Calculated properties

Mn at the Σ9 (221)[1-10] symmetric tilt grain boundary in fcc Ir, most stable site, one solute atom per 0.89 nm²; DFT (r2SCAN); nearest Ir neighbour distance from the Mn solute 2.65 Å; q_Bader of the Mn solute 1.03 e; Hirshfeld magnetic moment of the manganese solute 3.48 Bohr magnetons; Voronoi volume of the Mn solute 14.2 Å^3